Calculated properties

We ran r2SCAN+U shifted to the HSE06 gap on SnVO4 in I41md and found that its optical absorption edge at 1 μm⁻¹ (direct transitions only) is 2.98 eV, its calculated absorption threshold measured from the band-gap energy is 0.23 eV, its optical absorption edge at 10 μm⁻¹ (direct transitions only) is 3.89 eV, its direct absorption coefficient at 589 nm is 0.00 per μm and its η_max of an ideal 0.5 μm thick solar cell (direct transitions only) is 5.5 %. We ran r2SCAN+U shifted to the HSE06 gap on Mn3WO6 in R-3 and found that its optical absorption edge at 1 μm⁻¹ (direct transitions only) is 2.91 eV, its calculated absorption threshold measured from the band-gap energy is 0.20 eV, its optical absorption edge at 10 μm⁻¹ (direct transitions only) is 3.12 eV, its direct absorption coefficient at 589 nm is 0.00 per μm and its η_max of an ideal 0.5 μm thick solar cell (direct transitions only) is 5.3 %. When indium oxyfluoride (InOF) in Pbcm is calculated with r2SCAN shifted to the HSE06 gap, the optical absorption edge at 1 μm⁻¹ (direct transitions only) is 3.49 eV, the calculated absorption threshold measured from the band-gap energy is 0.72 eV, the optical absorption edge at 10 μm⁻¹ (direct transitions only) is 4.55 eV, the direct absorption coefficient at 589 nm is 0.00 per μm and the η_max of an ideal 0.5 μm thick solar cell (direct transitions only) is 1.2 %. We ran r2SCAN shifted to the HSE06 gap on low-temperature lawsonite CaAl2Si2O7(OH)2·H2O in Pna21 and found that its optical absorption edge at 1 μm⁻¹ (direct transitions only) is 7.61 eV, its calculated absorption threshold measured from the band-gap energy is 0.48 eV, its optical absorption edge at 10 μm⁻¹ (direct transitions only) is 8.66 eV, its direct absorption coefficient at 589 nm is 0.00 per μm and its η_max of an ideal 0.5 μm thick solar cell (direct transitions only) is 0.0 %. When C14H12CuN2O8S2 in P-1 is calculated with r2SCAN+rVV10 shifted to the HSE06 gap, the optical absorption edge at 1 μm⁻¹ (direct transitions only) is 4.47 eV, the calculated absorption threshold measured from the band-gap energy is 0.67 eV, the optical absorption edge at 10 μm⁻¹ (direct transitions only) is 5.54 eV, the direct absorption coefficient at 589 nm is 0.00 per μm and the η_max of an ideal 0.5 μm thick solar cell (direct transitions only) is 0.0 %. When barium tetrafluorostannate (BaSnF4) in Amm2 is calculated with r2SCAN shifted to the HSE06 gap, the optical absorption edge at 1 μm⁻¹ (direct transitions only) is 5.45 eV, the calculated absorption threshold measured from the band-gap energy is 1.18 eV, the optical absorption edge at 10 μm⁻¹ (direct transitions only) is 5.52 eV, the direct absorption coefficient at 589 nm is 0.00 per μm and the η_max of an ideal 0.5 μm thick solar cell (direct transitions only) is 0.0 %. We ran r2SCAN shifted to the HSE06 gap on MgSe2O7 in P-1 and found that its optical absorption edge at 1 μm⁻¹ (direct transitions only) is 5.92 eV, its calculated absorption threshold measured from the band-gap energy is 0.64 eV, its optical absorption edge at 10 μm⁻¹ (direct transitions only) is 6.32 eV, its direct absorption coefficient at 589 nm is 0.00 per μm and its η_max of an ideal 0.5 μm thick solar cell (direct transitions only) is 0.0 %. We ran r2SCAN+rVV10 shifted to the HSE06 gap on CH6N6O5 in P-1 and found that its optical absorption edge at 1 μm⁻¹ (direct transitions only) is 4.81 eV, its calculated absorption threshold measured from the band-gap energy is 0.02 eV, its optical absorption edge at 10 μm⁻¹ (direct transitions only) is 5.10 eV, its direct absorption coefficient at 589 nm is 0.00 per μm and its η_max of an ideal 0.5 μm thick solar cell (direct transitions only) is 0.0 %. We ran r2SCAN shifted to the HSE06 gap on K2Pt(IO3)6 in R-3 and found that its optical absorption edge at 1 μm⁻¹ (direct transitions only) is 4.15 eV, its calculated absorption threshold measured from the band-gap energy is 0.08 eV, its optical absorption edge at 10 μm⁻¹ (direct transitions only) is 4.58 eV, its direct absorption coefficient at 589 nm is 0.00 per μm and its η_max of an ideal 0.5 μm thick solar cell (direct transitions only) is 0.0 %. When lead tetragermanate (PbGe4O9) in P321 is calculated with r2SCAN shifted to the HSE06 gap + SOC, the optical absorption edge at 1 μm⁻¹ (direct transitions only) is 4.89 eV, the calculated absorption threshold measured from the band-gap energy is 0.15 eV, the optical absorption edge at 10 μm⁻¹ (direct transitions only) is 5.22 eV, the direct absorption coefficient at 589 nm is 0.00 per μm and the η_max of an ideal 0.5 μm thick solar cell (direct transitions only) is 0.0 %. We ran r2SCAN+U shifted to the HSE06 gap on Ag2ZnCoF6 in P21/c and found that its optical absorption edge at 1 μm⁻¹ (direct transitions only) is 3.95 eV, its calculated absorption threshold measured from the band-gap energy is 0.96 eV, its optical absorption edge at 10 μm⁻¹ (direct transitions only) is 6.05 eV, its direct absorption coefficient at 589 nm is 0.00 per μm and its η_max of an ideal 0.5 μm thick solar cell (direct transitions only) is 0.5 %. We ran r2SCAN+rVV10 shifted to the HSE06 gap on CsK2Sr2Cl7 in C2/m and found that its optical absorption edge at 1 μm⁻¹ (direct transitions only) is 6.20 eV, its calculated absorption threshold measured from the band-gap energy is 0.22 eV, its optical absorption edge at 10 μm⁻¹ (direct transitions only) is 7.32 eV, its direct absorption coefficient at 589 nm is 0.00 per μm and its η_max of an ideal 0.5 μm thick solar cell (direct transitions only) is 0.0 %.